DFT results

RPBE//rev-vdW-DF2 predicts that the reaction ZrCl4(g) + Si2Cl6(g) + 5 H2(g) → ZrSi2(s) + 10 HCl(g) (remark: this method missed its lab check, putting depositions too far uphill) has a reaction energy (electronic) of 7.62 eV, a thermodynamic driving force as ΔG of reaction at 200 °C, each gas at 1 bar of 5.53 eV, a thermodynamic driving force as ΔG of reaction at 300 °C, each gas at 1 bar of 5.10 eV and a thermodynamic driving force as ΔG of reaction at 400 °C, each gas at 1 bar of 4.67 eV.
r2SCAN predicts that rhenium on the zinc site in ordered Mg0.5Zn0.5O (Pmc21, No. 26) (ordered phase of the alloy) (remark: the spin is unsure) has a number of unpaired electrons in the +4 charge state of 1, a number of unpaired electrons in the +3 charge state of 2, a number of unpaired electrons in the +2 charge state of 1, a number of unpaired electrons in the 0 charge state of 3, a Re local moment for q = +4 (PAW sphere) of 0.79 Bohr magnetons and a Re local moment for q = +3 (PAW sphere) of 1.60 Bohr magnetons.
r2SCAN+rVV10 predicts that (La, W) co-doped TiO2 in the α-PbO2 structure (2 La and 1 W on Ti sites per 16 f.u.) (space group P1, fully optimized lattice, most stable atomic arrangement found) (remark: not checked against measurements; the α-PbO2-type cell is partly reconstructed; the α-PbO2-type cell's phonons weren't tested) has a shortest cell length of 4.641 angstrom, a length of the intermediate cell axis of 5.169 angstrom, a length of the longest cell axis of 5.585 angstrom, a formula unit volume V_fu of 33.43 Å³ and a maximum ionic displacement relative to the ideal sites of 0.77 angstrom.
r2SCAN+rVV10 gives the reaction AlMe3 → AlMe2* + Me* (dissociative adsorption) on bare Ge(100) with asymmetric dimers in a p(2×2) arrangement (in-plane supercell area 1.28 nm²) (remark: not checked against measurements) an energy of reaction, from isolated reactants to product of -1.83 eV and a reaction energy ΔE, separated reactants → product, at the most favorable site found of -2.02 eV.
PBE0-D3(BJ)//ωB97X-D3(BJ) predicts that the gas-phase dissociative electron attachment e⁻ + Y(OH)(OEt)2 → Y(OEt)2 + OH⁻ (remark: not checked against measurements) has a thermochemical threshold E_th(0 K) of 3.46 eV.
HSE06//r2SCAN+rVV10 predicts that Ir on 1L 1T-ZrS2 (one adsorbed atom) (remark: the same calculation in r2SCAN+rVV10 missed its lab check on barriers) has an activation energy for adatom hopping along the easiest direction of 0.552 eV.
r2SCAN gives bulk diffusion of P in Mo (remark: this method missed its lab check) an energy difference between substitutional P and the most stable state of P there of 0.00 eV, a substitutional phosphorus–molybdenum vacancy pair energy relative to the most stable phosphorus state there of 2.67 eV and a relative energy of the P interstitial or interstitialcy, referenced to the most stable P state there of 3.84 eV.
LC-ωPBE-D3(BJ)/SMD//B3LYP-D4 predicts that the aqueous oxidation of the Si-Si bond of Si(OH)3-SiH2PH2 (a cluster model of phosphorus-doped silicon) by peracetic acid (3 further explicit waters, etchant at 1 mol/L, multistep oxidation) (remark: this method missed its lab check; in ωB97M-V/SMD it lies below a neighboring minimum, so is no barrier from that side) has a ΔG(separated reactants → TS2) at 25 °C (H transfer) of 60.0 kJ mol⁻¹.
harmonic transition-state theory on r2SCAN+rVV10//rev-vdW-DF2 gives the elementary step Rh(hfac)(CO)2* → Rh(CF3C(O)CC(CF3)O)(CO)2* + H* on Al-precovered Rh(211) (5.6 Al/nm²) (1.78 nm² cell, hfac: hexafluoroacetylacetonate) (remark: the same calculation in rev-vdW-DF2 missed its lab check on clean surfaces' barriers; the barrier may be too low, as DFT didn't follow the whole path; the slab's lower magnetic state isn't used; may be too fast, as any rise to the separated fragments isn't counted) a log10 of the probability of reaction per surface impingement from the gas at 300 °C of 0.0.
r2SCAN+rVV10 predicts that a Se vacancy with added NH near the interface of amorphous HfO2 on monolayer WSe2 (located in the single layer of WSe2, 1.6 Å off interface #1) (remark: one site in one model; one charge is only metastable; the passivant doesn't stay bonded at the defect; the same calculation in HSE06 missed its lab check) has a trap level E_t(+1/0) measured from E_V of the WSe2 monolayer of -0.21 eV.
ωB97M-V/C-PCM//B3LYP-D4 gives F⁻-mediated splitting of SiF3-OSiH3 (SiO2 model cluster) at its Si–O bond under aqueous conditions (2 additional explicit water molecules, 1 M etchant, associative mechanism) (remark: this method missed its lab check) a Gibbs free energy of the first intermediate (adduct) relative to the separated reactants at 25 °C of -48.4 kJ mol⁻¹, a Gibbs free energy of TS2 (Si–O bond formation) relative to the separated reactants at 25 °C of -31.9 kJ mol⁻¹, a Gibbs free energy change from the separated reactants to the second intermediate, an adduct, at 25 °C of -38.4 kJ mol⁻¹, a ΔG(TS3, 2 H transfers) vs. separated reactants at 25 °C of 0.2 kJ mol⁻¹, a Gibbs free energy change for forming the third intermediate (adduct) from the isolated reactants at 25 °C of -20.1 kJ mol⁻¹ and a free energy of the Si–O bond-breaking transition state TS4 relative to the isolated reactants at 25 °C of -20.0 kJ mol⁻¹.
HSE06 gives Ga on Hf's site near the interface of amorphous HfO2 on amorphous InGa3Zn2O8 (1.9 Å into the amorphous HfO2 from interface 1, at a site bonded to 6 O, Fermi level at the VBM of amorphous InGa3Zn2O8, against α-Ga and hcp Hf) (remark: one site in one model; not converged with the cell's size; a hybrid's energy for a metal is a doubtful reference; not checked against measurements) a formation energy of the +1 charge state of 4.76 eV.
HSE06 on r2SCAN geometries predicts that a Zn atom (neighbours O at 1.98, 1.98 and 2.00 Å; H at 1.62 Å; nearest metal Zn at 2.71 Å; 1.62 Å from the defect) at an O vacancy with one H 2.9 Å away (charge 0; as H on metal; the missing O was bonded to 3 In; the metals nearest to the vacant site are In at 2.1 Å, In at 2.5 Å, In at 2.6 Å, Ga at 2.7 Å and Ga at 3.1 Å) in amorphous In-Ga-Zn oxide (In:Ga:Zn = 2:1:3) (remark: a learned potential made the glass; the structure isn't a minimum in HSE06; it may ionize in a larger cell; this form is never the stable one in HSE06) has a s-channel spin population in the atom's projector augmented-wave sphere of 0.002 electrons, a p-projected spin density integrated over the atomic PAW sphere of 0.004 electrons and a local d spin magnetization in the PAW sphere of 0.001 electrons.
HSE06 on r2SCAN geometries predicts that In2O3 (Ia-3) doped on In sites at an atomic ratio B/(B + In) = 6.25% (1.9×10²¹ cm⁻³) (ordered array of neutral impurities, 6 nearest-neighbor O, pure host's r2SCAN lattice, local symmetry 1, spin-orbit coupling neglected) (remark: not checked against measurements; another form is close in energy, and other methods may prefer it) has a dopant-induced energy shift of the lowest-lying state split from the valence-band edge of -0.042 eV, a lowest-sublevel spectral weight of the split valence band edge E_v of 12 %, a shift caused by doping in the second lowest of the levels split from the top of the valence band of 0.069 eV, a share of the valence-band-edge spectral weight in the second-lowest split level of 39 %, a ΔE on doping of the third-lowest level into which the VB edge splits of 0.231 eV and a spectral weight of the third-lowest VBM-derived level of 10 %.
r2SCAN predicts that a regular O atom (as a self-trapping site) near the interface of amorphous Al2O3 on amorphous InGa3Zn2O8 (1.9 Å into the amorphous Al2O3 from interface 2, at a site bonded to 2 Al) (remark: one site in one model; shallow levels aren't counted) has a stable charge q between the valence and conduction band edges of a-InGa3Zn2O8 of 0.00 e.
PBEsol gives a 2-atom Nb cluster on the bare TaC(100) surface (lowest-lying isomer found, unreacted with the support) (remark: the same calculation in r2SCAN+rVV10 missed its lab check) an energy released per atom when isolated adatoms aggregate into the cluster (positive if exothermic) of 1.13 eV, an energy required to detach a single atom from the cluster onto the bare surface as an isolated adatom of 2.25 eV and a formation energy per atom relative to the bulk metal of 1.49 eV.
transition-state theory on ωB97M-V//r2SCAN+rVV10 gives the reaction O-Mn(C5H5)* + H2O + H2O → O-Mn(OH)* + CpH + H2O (co-reactant's ligand exchange; following O-H* + MnCp2 → O-Mn(C5H5)* + CpH; the grafted Mn is bonded to one O and one OH of the surface) on α-cristobalite SiO2(101) terminated by 4.9 non-geminal single silanol groups per nm² (in-plane supercell area 1.63 nm²) (remark: r2SCAN+rVV10 missed its lab check on barriers; a higher saddle may lie on the way; a second program differs on some of this step's energies; the products lie above the transition state; the reference surface isn't in its lowest form; the reference surface relaxed to a lower form) a log10 of the rate constant in s⁻¹ from the adsorbed state at 100 °C of -6.9, a log10 of the rate constant in s⁻¹ from the adsorbed state at 200 °C of -2.8, a log10 of the rate constant in s⁻¹ from the adsorbed state at 300 °C of -0.1 and a log10 of the rate constant in s⁻¹ from the adsorbed state at 400 °C of 1.8.
r2SCAN ΔSCF on r2SCAN+rVV10 geometries predicts that a C atom (bonded to O and Ru; one of 3 alike) of intact adsorbed tricarbonyl(1,3-cyclohexadiene)ruthenium on monoclinic ZrO2(-111) hydroxylated to 4.5 bridged OH groups/nm² (surface concentration Γ = 0.75 nm⁻²) (remark: not checked against measurements) has a core-level C 1s binding-energy shift (relative to C bonded to O and Ru in gaseous Ru(chd)(CO)3) of -0.56 eV, an initial-state part of the C 1s shift (relative to C bonded to O and Ru in gaseous Ru(chd)(CO)3) of 0.58 eV and a final-state (screening) part of the C 1s shift (relative to C bonded to O and Ru in gaseous Ru(chd)(CO)3) of -1.14 eV.
harmonic transition-state theory on r2SCAN+rVV10//rev-vdW-DF2 predicts that SiH2I2* → SiHI2* + H* on the Si-terminated Mo3Si(110) surface with 3.7 N(CH3)2/nm² preadsorbed (slab cell with a surface area of 1.35 nm²) (remark: the same calculation in rev-vdW-DF2 missed its lab check on clean surfaces' barriers; the layer rearranges into a higher form than its reference, and a lower one may exist; the search may have missed a lower arrangement of the layer) has a log10 k_f(200 °C) in s⁻¹ of 10.4, a log10 k_f(300 °C) in s⁻¹ of 10.9, a log10 k_f(400 °C) in s⁻¹ of 11.2 and a log10 of the site-normalized backward rate constant in s⁻¹ at unit coverages, 300 °C of 10.9.
PBEsol on rescaled r2SCAN geometries gives a freestanding [110]-oriented nanowire, 0.79 nm in diameter, of zirconium trialuminide (Al3Zr) (I4/mmm, No. 139) (D0₂₃-type, 16 atoms per period along the axis, Al12Zr4, T = 300 K, I ∥ wire axis) (remark: not checked against measurements; very sensitive to the Fermi level; run without spin, though it may be magnetic) a ballistic conductance at -0.2 eV relative to the Fermi level of 4.25 G₀, a ballistic conductance at -0.1 eV relative to the Fermi level of 3.12 G₀, a ballistic conductance at +0.1 eV relative to the Fermi level of 4.14 G₀ and a ballistic conductance at +0.2 eV relative to the Fermi level of 4.84 G₀.
HSE06 predicts that phosphorus on the tantalum site in ferroelectric lithium tantalate (R3c, No. 161) (remark: the host's gap is unsure) has a (2+/0) charge transition level above the VBM of 1.88 eV, a (2+/0) charge transition level below the CBM of 3.54 eV, a (0/2-) charge transition level above the VBM of 4.42 eV and a (0/2-) charge transition level below the CBM of 1.01 eV.
rev-vdW-DF2//r2SCAN+rVV10 predicts that the reaction Ni* + F* + SiH4(g) → NiH* + SiH3F(g) at a top Ni atom (originally bonded to 5 F) on NiF2(110) slab (1.20 nm² slab cell) (remark: not checked against measurements; its electronic state is in doubt) has a reaction energy for uptake of the ligand of -0.56 eV.
HSE06 gives an O vacancy near the interface of nitrided SiO2 on Si0.75Ge0.25(110) strained to Si (3.4 Å from interface 1 in a-SiO2, coordinated by 2 Si) (remark: one site in one model; this method missed its lab check) a Hubbard U of the defect level, U_eff, with q = +1 as the middle charge state of -1.54 eV.
r2SCAN on r2SCAN+rVV10 geometries gives a surface Al atom (bonded to 3 N and F; 1.8 Å below the adsorbate-free surface's top heavy atom; one of 2 alike) beside intact adsorbed EtOH on F/AlN(0001) at θ = 0.75 F per surface Al (surface concentration Γ = 1.00 nm⁻²) (remark: the slab has an unscreened polarization field; a bond of the surface opens) a ground-state Bader charge of Al of 2.42 e and a q_Bader(Al) with the core hole (hole charge included) of 2.66 e.